Crystal & Space group & System & Method & Remark & Surface energy γ [J m⁻²] & experimental value \\
\hline
TiNi12Zn3 intermetallic & #229 & (211)-oriented surface & r2SCAN meta-GGA & - & 2.37 & - \\
(10-17)-oriented Th2GeTe surface & #166 & - & r2SCAN meta-GGA & - & 0.93 & - \\
magnesium mercury nitride Mg23HgN16 & #1 & (001)-oriented surface & r2SCAN meta-GGA & - & 1.41 & - \\
SrBeF4 & Cmcm & (100) surface & r2SCAN meta-GGA & - & 0.38 & - \\
BaPt2Au3 intermetallic & #191 & (21-30)-oriented surface & r2SCAN meta-GGA & - & 1.07 & - \\
calcium bismuth oxide CaBi2O4 & #166 & (0001)-oriented surface & r2SCAN+U & - & 0.04 & - \\
CuMg5Sn11TaO30 & Cm & (010) surface & r2SCAN meta-GGA & - & 0.91 & - \\
silver vanadium tungsten oxide AgVWO6 & #2 & (101)-oriented surface & r2SCAN meta-GGA & - & 0.39 & - \\
magnesium indium aluminum telluride Mg5InAl9Te20 & #82 & (130)-oriented surface & r2SCAN+rVV10 & may be polar & 0.58 & - \\
strontium aluminum chromium oxide Sr2AlCrO5 & #46 & (110)-oriented surface & r2SCAN meta-GGA & - & 1.33 & - \\
titanium oxide TiO2 & #12 & (20-1)-oriented surface & r2SCAN meta-GGA & - & 0.82 & TiO2 (rutile, P42/mnm): mean surface energy = 2.2 J/m² (surface enthalpy) \\
calcium selenide CaSe & #194 & (10-10)-oriented surface & r2SCAN meta-GGA & - & 0.62 & - \\
barium titanium tin oxide Ba2TiSnO6 & #225 & (210)-oriented surface & r2SCAN meta-GGA & may be polar & 1.48 & - \\
FeCoSb & F-43m & (111) surface & r2SCAN meta-GGA & - & 1.47 & - \\
titanium oxide Ti6O & #163 & (11-23)-oriented surface & r2SCAN meta-GGA & - & 2.23 & - \\
(100)-oriented pyrite-type CdS2 surface & - & - & r2SCAN+rVV10 & - & 0.49 & - \\
ScTiPd2Sn2 intermetallic & #115 & (103)-oriented surface & DFT-LDA & - & 1.56 & - \\
rubidium lanthanum indium telluride RbLa4InTe4 & #164 & (0001)-oriented surface & r2SCAN+rVV10 & - & 0.18 & - \\
SrRh2As2 & I4/mmm & (103) surface & r2SCAN meta-GGA & - & 0.68 & - \\
lanthanum nickel silicide La2Ni2Si & #63 & (010)-oriented surface, NSP calculation & DFT (PBEsol) & - & 0.52 & - \\
magnesium zinc oxide Mg4Zn3O7 & #139 & (112)-oriented surface & r2SCAN meta-GGA & - & 1.14 & - \\
NiRhAl2 intermetallic & #225 & (331)-oriented surface, NSP calculation & DFT (PBEsol) & - & 1.91 & - \\
(10-14)-oriented Li2TlMgSbSe4 surface & #186 & - & r2SCAN+rVV10 & perhaps lowered by a distortion & 0.49 & - \\
scandium rhodium boride Sc3Rh5B2 & #127 & (201)-oriented surface & r2SCAN meta-GGA & - & 2.18 & - \\